{"formula": "Fe3Pd5", "sg": "#65", "xc": "r2SCAN meta-GGA", "volume [Å³ per atom]": 14.1}
{"formula": "La6Pb3N2", "sg": "I4/mmm", "xc": "HSE06 hybrid DFT", "calculated energy band gap [eV]": 0.00}
{"formula": "LiBa2ScO4", "sg": "P4/mmm", "xc": "r2SCAN meta-GGA", "magnetization M [Bohr magnetons per atom]": 0.00}
{"formula": "(100) Ga2AlN3 surface", "sg": "#44", "xc": "r2SCAN meta-GGA", "surface energy [J m-2]": 2.20}
{"formula": "ScPd5Sb", "sg": "#123", "xc": "r2SCAN meta-GGA", "formation energy [eV atom⁻¹]": -0.71}
{"formula": "LiEr3In4", "sg": "P4/mmm", "xc": "r2SCAN+rVV10", "formation energy [eV atom⁻¹]": -0.55}
{"formula": "Ag2HgSnSe3S", "sg": "#8", "xc": "HSE06 with spin-orbit coupling where it matters, at 300 K", "valence-band DOS effective mass md* from HSE06 [m_e]": 0.64}
{"formula": "BeGeAs2", "sg": "#122", "xc": "r2SCAN meta-GGA", "r2SCAN electronic dielectric constant": 11.14}
{"formula": "(101) Ba3NbO6 surface", "sg": "#1", "xc": "r2SCAN meta-GGA", "remark": "perhaps lowered by a distortion", "surface energy [J m-2]": 0.54}
{"formula": "Cu2SnSe2S", "sg": "Cmc21", "xc": "r2SCAN+rVV10", "mass density [g/cm³]": 5.53, "formation energy ΔEcp relative to the most competing phases [meV atom⁻¹]": 43, "atomisation energy per atom [eV atom⁻¹]": 3.71}
{"formula": "(112) KNaSmNbO5 surface", "sg": "#129", "xc": "r2SCAN meta-GGA", "surface energy [J m-2]": 0.74}
{"formula": "ordered AgTa0.5Nb0.5O3", "sg": "#123", "xc": "HSE06 hybrid DFT", "calculated energy band gap [eV]": 2.81}